Simulation summary

* LaAg2GaAl (P4/nmm): r²SCAN Re(ε) at 633 nm -8.3, optical dielectric constant (imaginary part, 633 nm) 13
* Ca2Zn3 (Cmcm): r²SCAN calcium 3d density of states at the Fermi energy per eV per calcium atom 0.74, zinc 3d density of states at the Fermi energy per eV per zinc atom 0.006